Simulation summary

Formula & System & Method & Remark & Theoretical band center of the majority-spin Si p states within the gap relative to E$_{VBM}$ [eV] & Theoretical E − E$_{V}$ at the bottom of the majority-spin Si p gap level [eV] & Theoretical top of the majority-spin Si p impurity band in the band gap, measured from the valence band maximum [eV] & Filling fraction of the majority-spin Si p impurity level within the gap [%] & Majority-spin Si p gap-level weight on Si [%] \\
\hline
cubic BN (F-43m) with Si on 6.25% of the N sites (5.3×10²¹ cm⁻³) & periodic array of neutral dopants, at the undoped r2SCAN lattice, site symmetry -43m, no spin-orbit coupling & DFT-r2SCAN & not checked against measurements; another form is close in energy, and other methods may prefer it; its carriers are neither clearly free nor bound; the valence band edge is ill-defined & 1.15 & 0.87 & 1.44 & 100 & 27 \\